DFT results

crystal; space group; theory; result
NiMn5O10B2; #26; r2SCAN+U shifted to the HSE06 gap; "refractive index at long wavelengths 2.29; electronic permittivity 5.24; refractive index at 589 nm 2.78; birefringence at long wavelengths 0.449; birefringence at 589 nm 1.905; onset of direct absorption at 1 per μm 1.68 eV"
intermetallic Sc8Zr4In; #12; r2SCAN; "plasma frequency 2.25 eV; rms Fermi velocity 2.04 ×10⁵ m/s; resistivity times mean free path 21.2 ×10⁻¹⁶ Ω m²; lowest plasma frequency 1.57 eV; highest plasma frequency 3.00 eV; resistivity times mean free path along best axis 12.5 ×10⁻¹⁶ Ω m²"
intermetallic La3Mg3In8; #71; r2SCAN; "nearest neighbours (In–In) 2.87 Å; nearest neighbours (Mg–In) 2.92 Å; nearest neighbours (La–In) 3.42 Å"
Bi2FeGaO6 (bismuth iron gallium oxide); #8; r2SCAN+U; largest spin moment within a sphere 3.76 μB